{"compound": "p(2×2)-reconstructed Ge(100) slab (initially adsorbate-free, tilted dimers) with Br added at a surface density of 12.5 nm⁻²", "system": "recoil ejection of GeBr2 from the surface, kick along the outward normal to the group GeBr2 as a whole, which has 2 Ge-Ge bonds to the surface and whose Ge lies 1.57 Å below the highest atom, 1.28 nm² cell at 0 K, one trajectory after a recoil of 3.29 eV", "method": "r²SCAN molecular dynamics", "normal component of the GeBr2 kinetic energy after 410.79 fs [eV]": 0.39, "normal component of the GeBr2 kinetic energy after 500.79 fs [eV]": 0.35, "normal component of the GeBr2 kinetic energy after 590.79 fs [eV]": 0.34, "normal component of the GeBr2 kinetic energy after 686.79 fs [eV]": 0.31}